* Ca2Ni3RuP4 (space group P-4m2): r²SCAN shortest Ni–P distance 2.26 angstrom, shortest Ru–P distance 2.36 angstrom, shortest Ca–P distance 2.97 angstrom
* Sc6CP3 (space group P21/c): r²SCAN calculated electronic band gap 0.0 eV
* C4H8ClN5 (space group P-1): r2SCAN+rVV10 shifted to the HSE06 gap n(0) 1.74, ε∞ 3.01, optical constant n at 589 nm 1.77, Δn(λ → ∞) 0.380, birefringence value (Δn) at λ = 589 nm 0.415, Abbe coefficient 31
* Cs2TlScS4 (space group Fddd): r2SCAN+rVV10 shortest Sc–S distance 2.44 angstrom, shortest Tl–S distance 2.54 angstrom, shortest Cs–S distance 3.69 angstrom
* BaScB12 (space group Fm-3m): r²SCAN number of 5p electrons per barium atom in filled states 5.9, DOS-weighted average of E − EF over occupied Ba 5p states -12.74 eV, number of 3d electrons per scandium atom in filled states 1.5, DOS-weighted average of E − EF over occupied Sc 3d states -2.51 eV, number of 2p electrons per boron atom in filled states 2.5, DOS-weighted average of E − EF over occupied B 2p states -5.22 eV
* ScPd2In7 (space group I4/mmm): r²SCAN imaginary dielectric function ε2 (interband only) at 0.5 eV 68, imaginary dielectric function ε2 (interband only) at 0.75 eV 43, imaginary dielectric function ε2 (interband only) at 1 eV 36, imaginary dielectric function ε2 (interband only) at 1.25 eV 31, imaginary dielectric function ε2 (interband only) at 1.5 eV 33, imaginary dielectric function ε2 (interband only) at 2 eV 27
* Li2PuF8 (space group I4/mmm): r2SCAN+U number of 6d electrons per plutonium atom in filled states 1.2, occupied Pu 6d band center relative to the valence band maximum -3.38 eV, number of 5f electrons per plutonium atom in filled states 4.4, occupied Pu 5f band center relative to the valence band maximum -1.79 eV, number of 2p electrons per fluorine atom in filled states 5.4, occupied F 2p band center relative to the valence band maximum -1.91 eV
* ScTiRhPt (space group F-43m): r²SCAN imaginary dielectric function ε2 (interband only) at 0.5 eV 66, imaginary dielectric function ε2 (interband only) at 0.75 eV 38, imaginary dielectric function ε2 (interband only) at 1 eV 25, imaginary dielectric function ε2 (interband only) at 1.25 eV 15, imaginary dielectric function ε2 (interband only) at 1.5 eV 12, imaginary dielectric function ε2 (interband only) at 2 eV 6.4
* YAu6Al (space group C2/m): r²SCAN reflectivity (450 nm) 58 %, reflectivity (550 nm) 66 %, reflectivity (633 nm) 68 %, reflectivity (650 nm) 69 %
* ordered Sr0.25Ca0.75Zn2 (space group P3m1): r²SCAN average Bader volume per Sr atom 19.1 Å^3, average Bader volume per Ca atom 14.8 Å^3, average Bader volume per Zn atom 22.3 Å^3
* NaMnVCl6 (space group P-31c): r2SCAN+U shifted to the HSE06 gap refractive index at 589 nm (E ⊥ c) 1.88, index of refraction for c-polarized light (589 nm) 1.82
* ordered Sr0.5Ca0.5Cu2Ge (space group P-6m2): r²SCAN ρλ along the worst axis 43.9 ×10⁻¹⁶ Ω m²
* SrMg3Zn2 (space group C2/m): r²SCAN NN Zn–Zn separation 2.44 angstrom, shortest Mg–Zn distance 2.75 angstrom, shortest Sr–Zn distance 3.43 angstrom
* SrP2TeO8 (space group P21/c): r²SCAN number of 2p electrons per oxygen atom in filled states 5.0, occupied O 2p band center relative to the valence band maximum -2.78 eV
* cesium thorate (space group C2/m): r²SCAN electric field gradient Vzz at Th 12.6 ×10²¹ V/m², ηQ(Th) 0.22, size of the Th NMR quadrupolar coupling CQ 951 MHz, highest zero-field quadrupole resonance frequency of the Th nuclei 282 MHz
* LiBH4·H2O (space group P21/c): r2SCAN+rVV10 Pugh's ductility index (B/G) 2.53, P-wave velocity VP 5.02 km/s, sound velocity vT (shear mode) 2.55 km/s, Debye-averaged speed of sound 2.86 km/s, T_Debye 412 K, minimum lattice thermal conductivity κ_min 1.3 W/(m·K)
* SrRh2Ga3 (space group Cmcm): r²SCAN shortest Rh–Ga distance 2.47 angstrom, shortest Sr–Ga distance 3.15 angstrom
* UH2Cl2 (space group R-3m): r2SCAN+rVV10 size of the Cl NMR quadrupolar coupling CQ 2.38 MHz, highest zero-field quadrupole resonance frequency of the Cl nuclei 1.20 MHz
* Sc3ZrPt4 (space group I4/mmm): r²SCAN unscreened Drude ħω_p 6.34 eV, smallest principal value of unscreened ħω_p 6.08 eV, lowest bulk plasmon energy 2.58 eV, extent of the optically clear region above the plasmon energy 0.00 eV, negative of the ratio of the real to the imaginary part of the permittivity at 633 nm 0.77, total solar absorptance of an opaque surface 36 %
* KAg3VSe4 (space group P-43m): r2SCAN+rVV10 electronic density of states at the Fermi level N(EF) 0.19 per eV per atom
* Cu3O4 (space group P21/c): r²SCAN ρλ along the worst axis 40.1 ×10⁻¹⁶ Ω m², spin polarisation of the current 9 %
* AuGeTe2 (space group Pmm2): r2SCAN+rVV10 ħω_p 6.10 eV, vF,rms 10.4 ×10⁵ m/s, ρ0λ product 14.2 ×10⁻¹⁶ Ω m², lowest Drude plasma frequency 5.78 eV, largest principal plasma frequency 6.62 eV, product of bulk resistivity and mean free path (ρ0λ) along the optimal axis 12.1 ×10⁻¹⁶ Ω m²
* Cs3HS2O8 (space group C2/m): r²SCAN atomic volume 18 A^3/atom
* C7H11N3O3 (space group P-1): HSE calculated electronic band gap 3.6 eV